{"compound": "ordered ScAs0.25Sb0.75", "space_group": "Cmmm, no. 65", "system": "bismuth dopant on an arsenic site (BiAs), 1 in 4", "method": "SOGGA", "remark": "doubtful: it includes the strain energy of another functional's geometry", "substitution energy [eV]": 1.22}
{"compound": "ordered SnS1.6Se0.4", "space_group": "P-3m1, no. 164", "system": "bromine dopant on a sulfur site (BrS) (site 3 of 4), 1 in 24", "method": "HSE06+D3(BJ)", "remark": "doubtful: it includes the strain energy of another functional's geometry", "substitution energy [eV]": 0.44}
{"compound": "orthorhombic platinum monosilicide", "system": "iron dopant on a platinum site (FePt), 1 in 16", "method": "r²SCAN+rVV10", "substitution energy [eV]": 0.64}
{"compound": "C14 Laves phase TaCo2", "system": "zirconium dopant on a cobalt site (ZrCo) (site 1 of 2), 1 in 24", "method": "r2SCAN meta-GGA", "substitution energy [eV]": 1.07}
{"compound": "ADP (H6PNO4)", "space_group": "I-42d, no. 122", "system": "silicon dopant on a phosphorus site (SiP), 1 in 4", "method": "vdW-DF-cx", "remark": "doubtful: it includes the strain energy of another functional's geometry", "substitution energy [eV]": 1.16}
{"compound": "Sr2Ru2O7", "space_group": "I41/amd", "system": "N substituting for O (next to 4 Sr), 1 in 28", "method": "HSE06 hybrid DFT", "remark": "doubtful", "substitution energy [eV]": 5.65}
{"compound": "BaCaNi4Ge2", "space_group": "P-6m2", "system": "Pt substituting for Ni (6-fold site), 1 in 16", "method": "DFT (PBEsol)", "substitution energy [eV]": -0.54}
{"compound": "ordered In0.625Ga0.375P0.125As0.875", "space_group": "Pmm2, no. 25", "system": "aluminum dopant on a gallium site (AlGa) (next to 3 As and 1 P), 1 in 6", "method": "r²SCAN+SOC", "remark": "doubtful: it includes the strain energy of another functional's geometry", "substitution energy [eV]": -0.40}
{"compound": "Sr2Pt3AgAl4", "space_group": "P-4m2, no. 115", "system": "calcium dopant on a strontium site (CaSr), 1 in 8", "method": "r2SCAN meta-GGA", "substitution energy [eV]": -0.12}
{"compound": "Rh4NiSi2", "space_group": "R-3m, no. 166", "system": "arsenic dopant on a silicon site (AsSi), 1 in 8", "method": "DFT-LDA", "remark": "doubtful: it includes the strain energy of another functional's geometry", "substitution energy [eV]": 1.14}
{"compound": "AlN (aluminium nitride)", "space_group": "R3m, no. 160", "system": "arsenic dopant on a nitrogen site (AsN) (site 2 of 5), 1 in 35", "method": "SCAN", "remark": "doubtful: it includes the strain energy of another functional's geometry", "substitution energy [eV]": 5.76}
{"compound": "PtPd2Al", "space_group": "I4/mcm, no. 140", "system": "manganese dopant on a platinum site (MnPt), 1 in 8", "method": "DFT (PBEsol)", "substitution energy [eV]": 0.60}
{"compound": "K2Cr2O7 (bichromate of potash)", "space_group": "C2/c, no. 15", "system": "vanadium dopant on a chromium site, 1 in 8", "method": "r2SCAN meta-GGA", "substitution energy [eV]": -0.20}
{"compound": "trigonal silver fulminate (AgNCO)", "space_group": "R-3, no. 148", "system": "antimony dopant on a carbon site (SbC), 1 in 6", "method": "r2SCAN meta-GGA", "substitution energy [eV]": 0.80}
{"compound": "ordered Ga0.25Al0.75P", "space_group": "Pmm2, no. 25", "system": "mercury dopant on an aluminum site (HgAl) (site 1 of 2), 1 in 12", "method": "vdW-DF3-opt2", "remark": "doubtful: it includes the strain energy of another functional's geometry", "substitution energy [eV]": 2.58}
{"compound": "cation-ordered rock salt trilithium niobate", "system": "zinc dopant on a niobium site (ZnNb), 1 in 4", "method": "HSE06 hybrid DFT", "substitution energy [eV]": 12.25}
{"compound": "ordered K0.5Na0.5TlBr2", "space_group": "P2/m, no. 10", "system": "lead dopant on a thallium site (PbTl) (site 1 of 2), 1 in 8", "method": "BLYP", "remark": "doubtful: it includes the strain energy of another functional's geometry", "substitution energy [eV]": 1.72}
{"compound": "Ca2Ta2O7 (calcium pyrotantalate)", "space_group": "Fd-3m, no. 227", "system": "carbon dopant on an oxygen site (CO) (next to 4 Ca), 1 in 28", "method": "DFT (PBEsol)", "substitution energy [eV]": 9.39}
{"compound": "HfTi2Al4", "space_group": "I4/mmm, no. 139", "system": "indium dopant on an aluminum site (InAl), 1 in 16", "method": "rev-vdW-DF2", "substitution energy [eV]": 0.71}
{"compound": "LiTiP2O7 (lithium titanium pyrophosphate)", "space_group": "P21, no. 4", "system": "germanium dopant on a phosphorus site (GeP) (site 2 of 2), 1 in 8", "method": "r2SCAN meta-GGA", "substitution energy [eV]": 1.69}
{"compound": "ordered Ga0.2Al0.8As0.2Sb0.8", "space_group": "R3m, no. 160", "system": "tellurium dopant on an antimony site (TeSb) (site 3 of 4), 1 in 28", "method": "DFT-LDA", "remark": "doubtful: it includes the strain energy of another functional's geometry", "substitution energy [eV]": -0.15}
{"compound": "TaMo3Se7Te", "space_group": "P1, no. 1", "system": "antimony dopant on a selenium site (SbSe) (site 1 of 7), 1 in 14", "method": "HSE06+D3(BJ)", "remark": "doubtful: it includes the strain energy of another functional's geometry", "substitution energy [eV]": 2.05}
{"compound": "Sr2Cu3Ga4Ge", "space_group": "P-4m2, no. 115", "system": "indium dopant on a germanium site (InGe), 1 in 4", "method": "WC", "remark": "doubtful: it includes the strain energy of another functional's geometry", "substitution energy [eV]": 0.18}
{"compound": "Rb2KAu3Bi2", "space_group": "R-3m, no. 166", "system": "tellurium dopant on a bismuth site (TeBi), 1 in 8", "method": "r2SCAN meta-GGA", "remark": "doubtful", "substitution energy [eV]": -0.50}